{"formula": "β-trisilicon tetranitride", "case": "Pt(Si) center, charge -4, Pt relaxed off the site, no free-carrier scattering, 1e20 defects/cm³, averaged over directions", "xc": "HSE06 (partly with r2SCAN force constants) + T-matrix and Boltzmann transport", "remark": "the same calculation in r2SCAN missed its lab check on dopants that give free carriers; the defect's scattering is probably a little low; this method makes the pure crystal's conductivity far too high; a defect's relative effect may be much too large", "reduction of the lattice thermal conductivity at 300 K [%]": 79}
{"formula": "orthorhombic (Pca2_1) Hf0.5Zr0.5O2(001) ferroelectric capacitor with Nb(110) electrodes at zero bias", "case": "8 cation planes thick, ordered alloy, bcc Nb strained to fit the film, abrupt single-domain model, polarization counted from cubic fluorite", "xc": "PBEsol on r2SCAN+rVV10 geometries", "remark": "not checked against measurements", "out-of-plane electric field in the film (negative if it opposes the polarization) [MV/cm]": -1.1}
{"formula": "amorphous SiO2 surface with an OH density of 4.1 nm⁻²", "case": "reaction O-H* + HfCpCl3 → O-HfCl3* + CpH (HfCpCl3 = trichloro(cyclopentadienyl)hafnium) at a full inhibitor layer of acetic acid (bound by AcOH + OH* → C2H3O2* + H2O; 3.4 per nm²), less one molecule per cell,, 1.45 nm² cell, gas at 10 Pa", "xc": "transition-state theory on HSE06-D3(BJ)//r2SCAN+rVV10", "remark": "not checked against measurements; one patch of a glass that a learned potential made; the slab has a lower form; with estimated vibrations", "log10 of the rate constant of the reaction from the adsorbed state in s⁻¹ (250 °C)": -2.5}
{"formula": "Zn-doped stepped Rh(211) (one dopant atom on the Rh site 4.5 Å below the surface)", "xc": "RPBE on rescaled rev-vdW-DF2 geometries", "remark": "the same calculation in rev-vdW-DF2 missed its lab check on pure metals", "substitution energy (Zn taken from solid Zn, Rh returned to solid Rh) [eV]": -0.35}
{"formula": "gas-phase dissociative electron attachment e⁻ + Ti(NHMe)(OMe)3 → Ti(NHMe)(OMe)2 + OCH3⁻", "xc": "r2SCAN-D4//ωB97X-D3(BJ)", "remark": "not checked against measurements", "thermochemical threshold energy at 0 K [eV]": 2.71}
{"formula": "Si(100)-2×1 surface saturated with H–Si–Si–OH dimers, all oriented the same way within a row", "case": "Al atom (in C2H6Al; bonded to 2 C, and to 2 O of the surface) of reacted AlMe3 (split into C2H7AlO (with OH from the slab, on O) and CH3 (on Si)), coverage 0.85 per nm²", "xc": "PBEsol ΔSCF on r2SCAN+rVV10 geometries", "remark": "not checked against measurements; other products may be lower", "core-level Al 2p3/2 binding-energy shift (relative to Al bonded to 3 C in gaseous AlMe3) [eV]": -1.85}
{"formula": "CCH2CHCH(O)CHC* fragmentation step giving CHCH(O)CHC* + CH2C* on an Ru(0001) slab", "xc": "optB88-vdW//rev-vdW-DF2", "remark": "the same calculation in rev-vdW-DF2 missed its lab check", "activation barrier from the adsorbed reactant [eV]": 0.73}
{"formula": "rutile TiO2 with 1 Ti replaced by Al and 1 interstitial hydrogen in a supercell of 16 formula units", "case": "lowest arrangement found, stress-free, space group P1, the ideal rutile cell's axes a ≤ b, single domain at 0 K and fixed strain", "xc": "GGA-PBEsol", "remark": "the same calculation in r2SCAN+rVV10 missed its lab check; the rutile cell can't hold a distortion that may lower it; functionals disagree over twofold along one direction; the cell is polar, so this may be a frozen ferroelectric's response; undoped rutile TiO2 comes out much too soft", "mean static permittivity": 273, "static permittivity along a": 151, "static permittivity along b": 201, "static permittivity along c": 468}
{"formula": "Al(CH3)2Br* fragmentation step giving Al(CH3)Br* + CH3* on an W(110) slab", "xc": "rev-vdW-DF2", "remark": "this method missed its lab check; no saddle, as the path falls straight to the products; a reactant or product has no intact minimum", "energy of the proposed path's top relative to the gas-phase reactant [eV]": -2.57}
{"formula": "In dangling bond (backed by two As and two O) near the interface of Al2O3 on In-terminated InAs(001)", "case": "1.0 Å into the InAs from interface 1, the upper cation-terminated (001) face of InAs against Al2O3, total charge 0, reaction: In• + H2 → In-H + H", "xc": "HISS", "remark": "one path at one site in one model; the released atom ends up bonded, not free; may include a change elsewhere in the stack; a carrier stays in the bands, so the reacting atoms have another charge; not checked against measurements", "forward barrier [eV]": 1.70, "reverse barrier [eV]": 1.00, "reaction energy (final less initial state) [eV]": 0.70}
{"formula": "organosilicate glass (SiCOH) with CH2 as a quarter of its bridges (modelled as Si32C16O48H32)", "case": "one Ne atom, at one cell's bottleneck, in a ring of 9 Si, 3 C and 6 O atoms, centred 1 Å from the nearest atom of the undisturbed glass, closest contact Ne to H 2.08 Å", "xc": "PBE0-D3(BJ) on r2SCAN+rVV10 geometries", "remark": "not checked against measurements; the glass is a bond-switching model", "barrier to permeation (highest point of the easiest path through the glass, relative to the free gas) [eV]": 0.56, "barrier to diffusion (highest point of the easiest path through the glass, relative to the lowest site) [eV]": 0.64}
{"formula": "initially bare monoclinic HfO2 (-111) surface after exchanging 3.1 O nm⁻² for 2 F apiece", "case": "1.31 nm² cell", "xc": "r2SCAN+rVV10", "remark": "from a provisional projection", "mean ICOHP of the intact back bonds to O before the modification (surface Hf bonded to 1 F of the added atoms) [eV]": -4.26, "mean ICOHP of the intact back bonds to O after the modification (surface Hf bonded to 1 F of the added atoms) [eV]": -4.39}